| Compound | Space group | Case | Method | Remark | Result |
|---|---|---|---|---|---|
| BaIn₂Al₂ | Imm2 | - | LDA (VWN) | - | density of states within about 0.4 eV of the Fermi level 0.298 states/eV per atom |
| PdInSn | P3m1 | neutral Va_Sn center, 27-atom cell | DFT-r2SCAN | - | density of states within about 0.4 eV of the Fermi level 0.441 states/eV per atom |
| FeCoNi₂B₄ | Pm | - | DFT (LDA) | doubtful: the average over energy may be far from the value at the Fermi level itself, and can even change the other way | density of states within about 0.4 eV of the Fermi level 0.391 states/eV per atom |
| fluorite-type lanthanum dihydride | Fm3̄m | - | r2SCAN+D3(BJ) | - | density of states within about 0.4 eV of the Fermi level 0.297 states/eV per atom |
| ordered Hf₀.₅Ti₀.₅N | P4/mmm | - | AM05 | - | density of states within about 0.4 eV of the Fermi level 0.398 states/eV per atom |
| Co₂Ta₃Nb₃S₁₂ | P321 | - | DFT-PBE | - | density of states within about 0.4 eV of the Fermi level 0.476 states/eV per atom |
| ordered W₀.₅Mo₀.₅N | P3m1 | neutral Mo_W center (site 1 of 2), under -2% of biaxial strain in the (0001) plane, 32-atom cell | DFT-PBE | - | density of states within about 0.4 eV of the Fermi level 0.388 states/eV per atom |
| NbWAl₁₀ | P312 | Ta_Nb center, 1 in 4 | DFT-r2SCAN | doubtful | density of states within about 0.4 eV of the Fermi level 0.263 states/eV per atom |
| ordered Hf₀.₅Ti₀.₅Si₂ | F222 | - | DFT-PBE | - | density of states within about 0.4 eV of the Fermi level 0.349 states/eV per atom |
| LaY | R3m | - | r2SCAN+D3(BJ) | - | density of states within about 0.4 eV of the Fermi level 1.397 states/eV per atom |
| fluorite europium(II) fluoride | - | Y_Eu center, 12.5% Y | DFT-PBEsol | - | density of states within about 0.4 eV of the Fermi level 0.391 states/eV per atom; spin polarisation near the Fermi level 83.01 %; net spin moment of the cell 49.8 μB; largest spin moment on one atom 6.691 μB |
| WTiGe₂ | Pmm2 | Ga_Ge center (next to 6 Ge, 2 Ti and 4 W), 12.5% Ga | DFT-PBEsol | - | density of states within about 0.4 eV of the Fermi level 0.496 states/eV per atom |
| Ni2AgSn | R-3m | Cu substituting for Ag, under +1.6% of biaxial strain in the (111) plane, 12.5% Cu | DFT-PBEsol | - | density of states within about 0.4 eV of the Fermi level 0.597 states/eV per atom |
| Au₂In₃Sn | R3̄m | Cd_Au center (next to 5 In and 3 Sn), 25% Cd | DFT-PBEsol | - | density of states within about 0.4 eV of the Fermi level 0.359 states/eV per atom |
| ordered Ta₀.₅Nb₀.₅N | Pmm2 | Sb_Ta center, under -1% of biaxial strain in the (010) plane ({11-20} on the underlying hexagonal axes), 25% Sb | DFT-PBE | - | density of states within about 0.4 eV of the Fermi level 0.128 states/eV per atom |
| Ca₂Cd₆SiGe | P4mm | - | DFT (LDA) | - | density of states within about 0.4 eV of the Fermi level 0.371 states/eV per atom |
| Si₂CGe | Pmm2 | P_Si center (next to 4 Ge), 12.5% P | DFT-PBEsol | - | density of states within about 0.4 eV of the Fermi level 0.211 states/eV per atom |
| TaWMoN₃ | R3 | Pb_W center, under +0.75% of biaxial strain in the (0001) plane, 1 in 4 | DFT-r2SCAN | - | density of states within about 0.4 eV of the Fermi level 0.411 states/eV per atom |
| Ga₂NAs | Cm | neutral Va_As center (site 1 of 4), 32-atom cell | DFT-PBE | doubtful | density of states within about 0.4 eV of the Fermi level 0.121 states/eV per atom |
| C15 NbCr₂ | Fd3̄m | - | DFT-PBE | doubtful: the average over energy may be far from the value at the Fermi level itself, and can even change the other way | density of states within about 0.4 eV of the Fermi level 1.060 states/eV per atom |
| CaAl₂CGe | P3m1 | neutral Va_Ge center, 30-atom cell | DFT (LDA) | - | density of states within about 0.4 eV of the Fermi level 0.268 states/eV per atom |
| theta-tantalum nitride | - | O_N center, 5.56% O | DFT-PBEsol | - | density of states within about 0.4 eV of the Fermi level 0.072 states/eV per atom |
| Li₂Ga | Cmcm | Zn_Ga center, 1 in 12 | vdW-DF2 | - | density of states within about 0.4 eV of the Fermi level 0.264 states/eV per atom |
| WN (tungsten mononitride) | P6₃mc | (101̄0) slab, 7.5 Å film | DFT-PBE | - | density of states within about 0.4 eV of the Fermi level 0.598 states/eV per atom |
| WTi₃O₈ | Cmmm | neutral Va_Ti center (site 1 of 2), 24-atom cell | PW91 | doubtful | density of states within about 0.4 eV of the Fermi level 0.000 states/eV per atom |
| GeSb₂Te₄ (GST124) | R3̄m | Al_Ge center, 1 in 4 | DFT-PBE | - | density of states within about 0.4 eV of the Fermi level 0.447 states/eV per atom |
| Ge₂Si₃C₃Sn₂ | R3m | In_Ge center (site 2 of 2), 25% In | DFT-PBE | - | density of states within about 0.4 eV of the Fermi level 0.108 states/eV per atom |
| MnPd₄Zn | P2₁/m | neutral Zn_Pd center (next to 1 Mn, 8 Pd and 4 Zn), 24-atom cell | DFT-PBE | not the ground state | density of states within about 0.4 eV of the Fermi level 0.405 states/eV per atom; spin polarisation near the Fermi level -3.79 %; net spin moment of the cell 18 μB; largest spin moment on one atom 3.896 μB |
| W4MoN5 | P-6m2 | - | DFT-r2SCAN | - | density of states within about 0.4 eV of the Fermi level 0.526 states/eV per atom |
| Nb4CN3 | Cm | neutral Nb vacancy (next to 1 C and 5 N), 24-atom cell | SCAN | - | density of states within about 0.4 eV of the Fermi level 0.331 states/eV per atom |
| cubic perovskite strontium chromite | Pm3̄m | - | DFT-PBE | doubtful | density of states within about 0.4 eV of the Fermi level 0.554 states/eV per atom |
| C15 ZrFe₂ | - | Cu_Fe center, 1 in 16 | optB88-vdW | - | density of states within about 0.4 eV of the Fermi level 1.060 states/eV per atom; spin polarisation near the Fermi level -17.23 %; net spin moment of the cell 18.84 μB; largest spin moment on one atom 1.573 μB |